Computed values

AlGa₃N₃P (space group P3m1); HSE06 hybrid DFT; elastic Debye temperature: 570.3 K
ZnAg₂I₄ (space group I4̄); HISS+SOC; elastic Debye temperature: 113.6 K
NaK3S2 (space group P-4m2); GGA-PBEsol; elastic Debye temperature: 230.9 K
In3BAs3Sb (space group Pm); SOGGA; elastic Debye temperature: 222.4 K
CaPbCl4 (space group P4/mmm); optB88-vdW; elastic Debye temperature: 186.9 K
SnRbAs (space group P3m1); GGA-PBEsol; elastic Debye temperature: 185.0 K
LaRbO₂ (space group P6₃/mmc); GGA-PBEsol; elastic Debye temperature: 303.7 K
HgRb₄P₂ (space group R3̄m); GAM; elastic Debye temperature: 136.6 K